* K4BePAs (R3m), [1-100]–[0001] shear strain: +3.38%: GGA-PBE strain energy 0.521 meV per atom, τ 0.150 GPa
* Hf2MoN3 (P-3m1), under biaxial strain of +2.4% in the (0001) plane, other dimensions fixed: r²SCAN average distance from each atom to its closest neighbor 2.227 angstrom, minimum first-shell distance around N 2.184 angstrom, maximum distance from N to its first-shell neighbors 2.344 angstrom